DFT results

r²SCAN ΔSCF on r²SCAN+rVV10 geometries predicts that a C atom (in C4H12NSi; bonded to 3 H and C; one of 2 alike) of the adsorbed product of the step O-H* + SiH2(NEt2)2 → O-SiH2(NEt2)* + HNEt2 on hydroxylated m-HfO2(-111) surface with terminal OH, bridging OH and H2O coverages of 2.3, 2.3 and 2.3 nm⁻² (coverage 0.76 per nm²) (remark: its lab check passed, but had no case like this; the product may have lower forms) has a C 1s binding energy (referenced to the vacuum level of the adsorbate-free surface, calibrated to one measured line) of 289.76 eV.
r²SCAN ΔSCF on r²SCAN+rVV10 geometries gives a C atom (in C10H24N3O3W; bonded to 3 H and N) of the adsorbed product of the step O-W(NtBu)2(NMe2)* + O3 → O-W(NtBu)2(NMeCH2-OOOH)* (earlier: W(NtBu)2(NMe2)2 binds at O-H and loses NMe2 as HNMe2) on silanol-terminated SiO2 (α-cristobalite, (101) face) with 4.9 single ≡Si–OH sites per nm² (coverage 0.61 per nm²) (remark: its lab check passed, but had no case like this; the product may have lower forms) a C 1s binding energy (referenced to the vacuum level of the adsorbate-free surface, calibrated to one measured line) of 291.25 eV.
PBEsol ΔSCF on r²SCAN+rVV10 geometries gives a C atom (in C2H5S; bonded to 2 H, C and S) of reacted EtSH (split into C2H5S (on Al) and H (on O)) on clean amorphous Al2O3 (coverage 0.90 per nm²) (remark: its lab check passed, but had no case like this; one small patch, and a learned potential made the glass; other products may be lower) a C 1s binding energy (referenced to the vacuum level of the adsorbate-free surface, calibrated to one measured line) of 290.34 eV.
PBEsol ΔSCF on r²SCAN+rVV10 geometries predicts that a C atom (in C8H19N2Si; bonded to N and 3 C; one of 2 alike) of reacted SiH2(NHtBu)2 (split into C8H19N2Si (on N and Si), H (on Si) and 2 × H (on N)) on clean β-Si3N4(0001) surface (coverage 0.67 per nm²) (remark: its lab check passed, but had no case like this; the surface is metastable, as it has a lower form; other products may be lower) has a C 1s binding energy (referenced to the vacuum level of the adsorbate-free surface, calibrated to one measured line) of 291.61 eV.
r²SCAN ΔSCF on r²SCAN+rVV10 geometries gives a C atom (in CH3O; bonded to 3 H and O) of reacted MeOH (split into CH3O (on Zr) and H (on O)) on clean monoclinic ZrO2(001) surface (coverage 0.93 per nm²) (remark: its lab check passed, but had no case like this; the surface is metastable, as it has a lower form; other products may be lower) a C 1s binding energy (referenced to the vacuum level of the adsorbate-free surface, calibrated to one measured line) of 291.70 eV.
PBEsol ΔSCF on r²SCAN+rVV10 geometries gives a C atom (bonded to 3 H and C; one of 2 alike) of intact adsorbed HNEt2 on bare Cu(111) (coverage 1.14 per nm²) (remark: its lab check passed, but had no case like this; the hole is probably overscreened in this small cell) a binding energy of the C 1s photoemission line (zero at the Fermi level, calibrated using one measured line) of 284.87 eV.
HSE06 ΔSCF on r²SCAN+rVV10 geometries gives a C atom (in C8H25HfN4; bonded to 3 H and N; one of 8 alike) of reacted Hf(NMe2)4 (turned into C8H25HfN4 (with H from the slab, on O)) on hydroxylated wurtzite ZnO(10-10), with 3.0 terminal OH, 3.0 bridging OH and 3.0 H2O per nm² (coverage 0.75 per nm²) (remark: its lab check passed, but had no case like this; other products may be lower) a C 1s binding energy (referenced to the vacuum level of the adsorbate-free surface, calibrated to one measured line) of 290.43 eV.